Calculated properties

Within r2SCAN+U, VWO4 (I41md) is found to have a theoretical density of 7.57 g/cm^3 and an energy relative to competing phases of 22 meV/atom.